Computed values

According to r²SCANh, Pt4I3Br9 (P1, #1) (remark: doubtful: it includes the strain energy of another functional's geometry) has an E_mix (ref. PtI3 and PtBr3, both C2/c) of -10.78 meV atom⁻¹. At the PBEsol level, PtI2Br (C2/c, #15) shows an E_mix (ref. PtI3 and PtBr3, both C2/c) of 20.38 meV atom⁻¹.